Computed values

Q: What does HSE give for AgAlSe2O8 (C2/m) (at 4 GPa)?
A: The first-shell Ag bond distance (max.) is 2.493 Å and the volumetric change is -10.90 %.